Computed values

At the GW (G₀W₀@HSE06) level, orthorhombic BeMg2SSe2 (No. 44) shows a computed band gap of 4.56 eV.